Computed values

Within r²SCAN, a-W65Si29Al6 (remark: a learned potential made the glass; some cells are partly ordered) is found to have an electrical resistivity at room temperature from the Kubo-Greenwood formula of 186 μΩ-cm. Within r²SCAN, amorphous Cu90Hf10 (remark: a learned potential made the glass; some cells are partly ordered) is found to have an electrical resistivity at room temperature from the Kubo-Greenwood formula of 85.0 μΩ-cm. Within r²SCAN, a-Zr60Ta34Si6 (remark: a learned potential made the glass) is found to have an electrical resistivity at room temperature from the Kubo-Greenwood formula of 153 μΩ-cm. a-Ni45Hf31P24 was studied in r²SCAN (remark: a learned potential made the glass), where its electrical resistivity at room temperature from the Kubo-Greenwood formula equals 251 μΩ-cm. Within r²SCAN, a-Mo77Si23 (remark: a learned potential made the glass) is found to have an electrical resistivity at room temperature from the Kubo-Greenwood formula of 141 μΩ-cm. Within r²SCAN, a-Zr50B31Al19 (remark: a learned potential made the glass) is found to have an electrical resistivity at room temperature from the Kubo-Greenwood formula of 226 μΩ-cm. Within r²SCAN, a-Cu50Hf50 (remark: a learned potential made the glass) is found to have an electrical resistivity at room temperature from the Kubo-Greenwood formula of 184 μΩ-cm. Within r²SCAN, amorphous Ni63Si20B17 (remark: a learned potential made the glass) is found to have an electrical resistivity at room temperature from the Kubo-Greenwood formula of 167 μΩ-cm. Within r²SCAN, a-W51Y20Al17Ta12 (remark: a learned potential made the glass; some cells are partly ordered) is found to have an electrical resistivity at room temperature from the Kubo-Greenwood formula of 190 μΩ-cm. Within r²SCAN, amorphous Mo58N24Si12B6 (remark: a learned potential made the glass) is found to have an electrical resistivity at room temperature from the Kubo-Greenwood formula of 200 μΩ-cm. Within r²SCAN, amorphous Mo58Cu23Zr19 (remark: a learned potential made the glass) is found to have an electrical resistivity at room temperature from the Kubo-Greenwood formula of 132 μΩ-cm. Within r²SCAN, a-Ti55N19Zr14Y12 (remark: a learned potential made the glass; some cells are partly ordered) is found to have an electrical resistivity at room temperature from the Kubo-Greenwood formula of 237 μΩ-cm. a-W70Si20P10 was studied in r²SCAN (remark: a learned potential made the glass), where its electrical resistivity at room temperature from the Kubo-Greenwood formula equals 177 μΩ-cm. Within r²SCAN, a-Ta71Ni18Ti11 (remark: a learned potential made the glass) is found to have an electrical resistivity at room temperature from the Kubo-Greenwood formula of 152 μΩ-cm. Within r²SCAN, a-Ti59Ta33Ni8 (remark: a learned potential made the glass; some cells are partly ordered) is found to have an electrical resistivity at room temperature from the Kubo-Greenwood formula of 165 μΩ-cm. Within r²SCAN, a-W60Si20N20 (remark: a learned potential made the glass) is found to have an electrical resistivity at room temperature from the Kubo-Greenwood formula of 231 μΩ-cm. Within r²SCAN, amorphous Zr63N37 (remark: a learned potential made the glass; some cells are partly ordered) is found to have an electrical resistivity at room temperature from the Kubo-Greenwood formula of 267 μΩ-cm. a-Ni61Pt22B17 was studied in r²SCAN (remark: a learned potential made the glass), where its electrical resistivity at room temperature from the Kubo-Greenwood formula equals 90.7 μΩ-cm. Within r²SCAN, a-W70C30 (remark: a learned potential made the glass) is found to have an electrical resistivity at room temperature from the Kubo-Greenwood formula of 158 μΩ-cm. Within r²SCAN, a-Ni68Si27W5 (remark: a learned potential made the glass; some cells are partly ordered) is found to have an electrical resistivity at room temperature from the Kubo-Greenwood formula of 140 μΩ-cm. a-Ta77Si23 was studied in r²SCAN (remark: a learned potential made the glass), where its electrical resistivity at room temperature from the Kubo-Greenwood formula equals 183 μΩ-cm. Within r²SCAN, a-Ti69N31 (remark: a learned potential made the glass; some cells are partly ordered) is found to have an electrical resistivity at room temperature from the Kubo-Greenwood formula of 221 μΩ-cm. a-Ta80Si20 was studied in r²SCAN (remark: a learned potential made the glass), where its electrical resistivity at room temperature from the Kubo-Greenwood formula equals 175 μΩ-cm. Within r²SCAN, a-Ta79Cu15Ti6 (remark: a learned potential made the glass; some cells are partly ordered) is found to have an electrical resistivity at room temperature from the Kubo-Greenwood formula of 146 μΩ-cm. a-Ta52Mo38Ni10 was studied in r²SCAN (remark: a learned potential made the glass; some cells are partly ordered), where its electrical resistivity at room temperature from the Kubo-Greenwood formula equals 128 μΩ-cm. amorphous Zr68Nb22B10 was studied in r²SCAN (remark: a learned potential made the glass), where its electrical resistivity at room temperature from the Kubo-Greenwood formula equals 148 μΩ-cm. Within r²SCAN, a-W57Ti35Zn8 (remark: a learned potential made the glass; some cells are partly ordered) is found to have an electrical resistivity at room temperature from the Kubo-Greenwood formula of 155 μΩ-cm. Within r²SCAN, a-Zr76Cu24 (remark: a learned potential made the glass) is found to have an electrical resistivity at room temperature from the Kubo-Greenwood formula of 156 μΩ-cm. Within r²SCAN, a-Ni64Si36 (remark: a learned potential made the glass; some cells are partly ordered) is found to have an electrical resistivity at room temperature from the Kubo-Greenwood formula of 165 μΩ-cm. a-Mg56Cu23P21 was studied in r²SCAN (remark: a learned potential made the glass; the alloy has partly unmixed), where its electrical resistivity at room temperature from the Kubo-Greenwood formula equals 372 μΩ-cm. a-W61Ni39 was studied in r²SCAN (remark: a learned potential made the glass; some cells are partly ordered), where its electrical resistivity at room temperature from the Kubo-Greenwood formula equals 137 μΩ-cm. amorphous Hf60Cu40 was studied in r²SCAN (remark: a learned potential made the glass), where its electrical resistivity at room temperature from the Kubo-Greenwood formula equals 194 μΩ-cm.